We ran rev-vdW-DF2 on CF2O* → CF2* + O* on Ir(211) and found that its O-C bond length in the transition state (breaking bond) is 1.99 Å, its abs(ν_imag) at the TS, rigid slab is 388 1/cm, its net charge on the adsorbate at the saddle point (Bader partitioning) is -0.73 e and its ΔZPE‡ (forward) is -0.03 eV.
When the recoil ejection of F from the surface of dimerized Si(100) (2×1) carrying 3.4 F atoms/nm² on former Cl sites of an adlayer of one Cl per dimer atom (kick along the outward normal to the F atom, which has 1 F-Si bond to the surface and lies 0.42 Å below the highest atom, 1.18 nm² cell at 0 K) is calculated with DFT (r2SCAN) (remark: this method missed its lab check on differences between elements' cohesive energies), the rigid dissociation energy for loss of neutral F (no atoms relaxed) is 5.75 eV.
We ran DD-RSH-CAM on interstitial Mn in MgO in Fm-3m (remark: a lower state may be missing; the guest may have taken a host atom's site; less sure for a partly filled d or f shell; the host's gap may be too wide; this method missed its lab check) and found that its (4+/3+) thermodynamic transition level above the valence band edge is 0.66 eV and its (4+/3+) thermodynamic transition level below the conduction band edge is 7.87 eV.
When interstitial C in the Mo(110) subsurface (1.8 C atoms/nm², most stable site up to 2.15 Å deep) is calculated with BEEF-vdW on rescaled rev-vdW-DF2 geometries (remark: the same calculation in rev-vdW-DF2 missed its lab check on pure metals), the absorption energy (C referenced to gas-phase CH4 − 2 H2, negative = exothermic) is 1.82 eV and the energy difference ΔE with respect to C at the surface adsorption site is 0.68 eV.
When the Zr_Cu-H_i pair in Cu in Fm-3m (108-site supercell, 3.13 Å apart, sharing 3 host neighbours, H beside 6 Cu) is calculated with DFT (r2SCAN) (remark: not checked against measurements), the binding energy (positive for attraction) is -0.115 eV.
We ran rev-vdW-DF2 on the band of the O-H stretch of hydrogen-bonded OH bonded to Si (one mode per cell) at the reacting site before the step Hf-O-H* + SiH3(NiPr2) → Hf-O-SiH3* + HNiPr2 (earlier: HfCl4 binds at O-H and loses Cl as HCl, then H2O replaces the grafted group's Cl with OH, releasing HCl (three times)) on hydroxylated α-cristobalite SiO2(101) (single silanols, 4.9 OH/nm²) (1.6 nm² cell) (remark: not checked against measurements) and found that its IR intensity per cell with the field normal to the surface is 240 km/mol.
When asymmetric CSL boundary of fcc Rh with an C interstitial, Σ75, 52.2°, (3 -4 0)/(2 -11 10) (site ranked 45 of 141 from the most stable by a learned potential, 0.92 solute atoms per nm²) is calculated with RPBE (remark: not checked against measurements), the segregation energy relative to the most stable bulk Rh site (negative = bound) is -0.16 eV.
We ran DFT-PBEsol on V_Nb-mediated Si_Nb diffusion in Nb (path: the lowest for long-range travel) (remark: an unconfirmed saddle; this method missed its lab check) and found that its migration volume (positive if pressure raises the barrier) is 2.3 Å3.
We ran DFT (r2SCAN) on a Zn atom (bonded to 4 O; to 5 O without the defect; 3.46 Å from the defect) at interstitial H (charge -1; as a hydroxyl; nearest metals In at 2.6 Å, In at 2.7 Å, In at 2.7 Å, Zn at 2.8 Å and Ga at 2.9 Å) in amorphous indium gallium zinc oxide with an atomic ratio of In:Ga:Zn = 5:1:6 (remark: such values missed their lab check; a learned potential made the glass; metals trap two of the electrons, and in HSE06 such forms are almost never as stable as charge +1; includes a lasting rearrangement of the glass) and found that its zinc-67 quadrupolar coupling C_Q is 24.0 MHz and its electric-field-gradient (EFG) asymmetry η is 0.86.
When the C2H6* → C2H5* + H* step on the Si-terminated PtSi(011) slab (axes b < a < c) is calculated with rev-vdW-DF2 (remark: this method missed its lab check), the forward activation barrier from the adsorbed reactant is 1.15 eV and the TS energy vs. gas-phase reactant is 0.91 eV.
When a Zn atom (neighbours O at 1.81, 1.91 and 1.94 Å; nearest metal Zn at 2.97 Å; 2.58 Å from the defect) at interstitial H (charge +1; as a hydroxyl; nearest metals Ga at 2.5 Å, Ga at 2.5 Å, Zn at 2.6 Å, In at 2.9 Å and In at 3.2 Å) in low-density amorphous structure of InGaZnO4 at 4.75 grams per cubic centimetre is calculated with DFT (r2SCAN) (remark: such values missed their lab check; a learned potential made the glass; the structure isn't a minimum in HSE06), the zinc-67 quadrupolar coupling C_Q is 47.6 MHz and the electric-field-gradient (EFG) asymmetry η is 0.77.
We ran HSE06 on r2SCAN+rVV10 geometries on antipolar orthorhombic (Pbca) ZrO2 with Y on 6.25% of the cation sites and compensating vacancies on 1.56% of the O sites (clamped to the polar phase's (001) plane at -1% biaxial strain, in its own lowest orientation, one quasi-random Zr30Y2O63 cell) (remark: not checked against measurements) and found that its energy relative to the polar orthorhombic Pca2_1 film is -7.7 meV per formula unit.